DFT results

crystal; space group; case; functional; remark; result
CoPdGe; P-62m, No. 189; neutral cobalt antisite on the germanium site (next to 3 Co, 2 Ge and 6 Pd), supercell size: 27 atoms; DFT (PBEsol); not the ground state; "electronic density of states near the Fermi level (within about 0.4 eV) 1.082 states/eV per atom; spin polarization near the Fermi level -55.10 %; total magnetization of the cell 11.87 μ_B; largest atomic spin magnetic moment 1.839 μ_B"
GaAu2MgBa; I-4m2, No. 119; -; optB88-vdW; -; electronic density of states near the Fermi level (within about 0.4 eV) 0.522 states/eV per atom
TiZrMg2O6; P21/c, No. 14; -; MACE-MPA-0 (machine-learned potential); -; ΘD (elastic) 667.5 K
SnRu2Mg2; P4/mbm, No. 127; -; MACE-MPA-0 (machine-learned potential); -; formation energy -0.1 eV per atom
Al2Ga2NP3; R3m, No. 160; (11-20) slab, 3.7 Å thick; HSE06 hybrid DFT; -; valence band maximum below the vacuum level 6.3 eV
LiCo6Ge6; P6/mmm; (10-11) surface, 3.7 Å film; DFT (PBEsol); -; work function 4.7 eV
PtLa3Te2; I4/mmm, No. 139; -; r2SCAN meta-GGA; -; "cell length a 4.573 Å; c 18.76 Å; ρ_calc 7.340 g/cm3; ⟨dNN⟩ 2.993 Å; shortest interatomic distance 2.735 Å"
Au6Pd2Hf; -; (100) thin film, around 12 Å in thickness, indices relative to the ordered structure's axes; HSE06 hybrid DFT; -; work function 4.6 eV
TlHClBr; Cm, No. 8; (010) slab, 10.0 Å thick; HLE17; -; valence band maximum below the vacuum level 7.4 eV
Os2SrO6; P-31m, No. 162; -; r2SCAN meta-GGA; -; formation energy -1.6 eV per atom
Sn4In3; I4/mmm, No. 139; gallium substitutional on indium (next to 8 In and 4 Sn), 1 out of 15; MS0; doubtful: it includes the strain energy of another functional's geometry; ΔE_sub 0.1 eV
IrRu5V2; Amm2, No. 38; neutral iridium monovacancy, 32-atom supercell, referenced to the pure elements; OFR2; doubtful: it includes the strain energy of another functional's geometry; formation enthalpy 3.0 eV
Ag2AlBSe4; I-4; -; PBEsol+D3(BJ); doubtful; direction-averaged hole mass mh (harmonic mean) 0.703 m_0
CuAu2Ti; P4/mmm, No. 123; (110) slab, 8.4 Å thick; DFT (PBEsol); -; surface energy 1.5 J/m^2
RhNaK2F6; Fm-3m, No. 225; ruthenium substitutional on rhodium, 1 out of 4; HSE06 hybrid DFT; doubtful; calculated largest energy gap near the Fermi level 2.720 eV
ScIrO4; P21/c; (010) surface, 7.6 Å film; HISS+SOC; -; valence band maximum below the vacuum level 7.7 eV